Computed values

At the DFT (PBEsol) level, Hf4Sn2SiGeO16 (space group Pmmm) (remark: doubtful: it includes the strain energy of another functional's geometry) shows an enthalpy of mixing ΔH_mix from the Immm end members Hf2SnSiO8 and Hf2SnGeO8 of 2.657 meV atom⁻¹.